DFT results

LDA predicts that ZrTiCoNiGe2 (space group Pm) (remark: doubtful: it includes the strain energy of another functional's geometry) has an energy of mixing from Zr2CoNiGe2 and Ti2CoNiGe2 in the Pmc21 structure of 16.69 meV/atom.